First-principles data

r2SCAN+rVV10//rev-vdW-DF2 run on SiH3SiH2SiH2 adsorbed on silicon-terminated CoSi2(111) after deposition of 16.1 at./nm² of silicon, 1.12 nm² cell (remark: the same calculation in rev-vdW-DF2 missed its lab check on clean surfaces; a pose with a barely broken bond is lower; an adsorbed state may be short-lived) finished: adsorption energy difference from the bare surface (positive if weaker) = 0.18 eV